First-principles data

With HSE06 with spin–orbit coupling, we obtain for the AlAs0.0625P0.6875Sb0.25/Ge heterojunction, (110) orientation, at the in-plane lattice constant of Si0.0625Ge0.9375 a valence-band edge of the first layer above that of the second layer of -1.065 eV, a calculated bandgap of the first layer of 1.525 eV and a calculated bandgap of the second layer of 0.698 eV.

With HSE06 with spin–orbit coupling, we obtain for Ge/Zn0.6875Mg0.3125Se on GaAs(110) a valence-band edge of the first layer above that of the second layer of 1.772 eV, a calculated bandgap of the first layer of 0.711 eV and a calculated bandgap of the second layer of 2.597 eV.